CoSi (space group C2/m), on the lattice of PtSi
functional: DFT-LDA
mean density of states in a window of roughly ±0.2 eV centred on E_F: 0.821 states/eV per atom
⟨v_F⟩: 3.408 10⁵ m/s

Lu2PdAg (space group P4/mmm, No. 123), lattice parameters set to Sc2PdAg values
functional: GGA-PBEsol
mean density of states in a window of roughly ±0.2 eV centred on E_F: 0.637 states/eV per atom
⟨v_F⟩: 5.789 10⁵ m/s

D022 VPd3 (space group I4/mmm), +1.5% shear strain between [100] and [001]
functional: r2SCAN meta-GGA
mean density of states in a window of roughly ±0.2 eV centred on E_F: 0.813 states/eV per atom
⟨v_F⟩: 3.339 10⁵ m/s
spin polarization near the Fermi level: 42.33 %
maximum site-projected spin moment: 1.469 Bohr magnetons
total energy per atom referenced to zero strain: 1.164 meV atom⁻¹
shear stress σ_s: 1.711 GPa

La2PtPdP2 (space group P-6m2)
functional: r2SCAN meta-GGA
mean density of states in a window of roughly ±0.2 eV centred on E_F: 0.285 states/eV per atom

MoTa2VC2 (space group Pm, No. 6)
functional: r2SCAN meta-GGA
mean density of states in a window of roughly ±0.2 eV centred on E_F: 0.429 states/eV per atom
intraband plasma frequency ω_p (isotropic average): 4.026 eV
ρ × λ (directional average): 14.17 10⁻¹⁶ Ω m²

PtFe3 (space group R-3m, No. 166)
functional: PBEsol+SOC
mean density of states in a window of roughly ±0.2 eV centred on E_F: 0.950 states/eV per atom
maximum site-projected spin moment: 2.756 Bohr magnetons
largest absolute orbital contribution to an atom's magnetic moment: 0.082 Bohr magnetons
experimental value: PtFe3 (ordered fcc, Pm-3m): ordered moment = 2.7 μB (for Fe)

In3SbTe2 (IST) (space group Immm, No. 71), P = 1.5 GPa
functional: GGA-PBEsol
mean density of states in a window of roughly ±0.2 eV centred on E_F: 0.281 states/eV per atom

Sn4Si3C (space group P3m1), +0.75% biaxial strain in the (0001) plane
functional: HSE06 hybrid DFT
mean density of states in a window of roughly ±0.2 eV centred on E_F: 0.071 states/eV per atom
total energy per atom referenced to zero strain: 1.339 meV atom⁻¹
mean in-plane stress σ_∥ (positive = tensile): 1.170 GPa